First-principles data

Crystal, System, Theory, Remark, Result
second transition state in the aqueous cleavage of the Si-N bond of Si(CH2SiH3)(OH)2-NHSiH3 (a cluster model of SiCN) by OH⁻ with N(CH3)4⁺, "3 further explicit waters, etchant at 1 mol/L, its parts already together, associative path; at this point: H transfer", ωB97M-V/SMD//B3LYP-D4, -, Wiberg bond index of the Si–N bond to the leaving group 0.47; IAO charge on the central Si atom 1.74 e; q_IAO(leaving N) -1.04 e
amorphous In-Ga-Zn oxide (In:Ga:Zn = 1:1:2), "O atom (neighbours Ga at 1.87 Å (which has 4 O), Ga at 1.87 Å (4 O), Zn at 1.92 Å (4 O)), defect-free, quenched sample 7, rearranged to a lower form, 1 eV broadening, energy scale calibrated to ZnO's measured peak", r2SCAN with a full core hole, not checked against measurements; a learned potential made the glass, O K-edge absorption cross section at the 1st of 2 peaks 1.17 Mb; O K-edge XAS intensity at the top of peak 2 of 2 (as a cross section) 0.73 Mb
AlN, "N–N complex (N_i–N_i), charge +1, spin 1/2, about C1 symmetry, nucleus: Al with 4 N at 1.85 to 1.88 Å, 2.91 Å from the atom with the most spin", r2SCAN on HSE06 geometries, -, ²⁷Al nuclear quadrupole coupling constant (NQCC) -4.12 MHz; site spin magnetisation (Voronoi-cell integration) 0.010 electrons
"freestanding Hf0.5Zr0.5O2 membrane with (011) faces and 8 cation layers, derived from the polar oIII polymorph (Pca2_1)", "polar axis c, Hf and Zr in alternate planes, with 3 × (O added as a peroxide) on each face per 37 Å² cell", r2SCAN+rVV10, not checked against measurements, "relaxation of the metal-layer spacing d_7,8 compared with the bulk crystal (first layer on the positive side of the polarization) -7.4 %"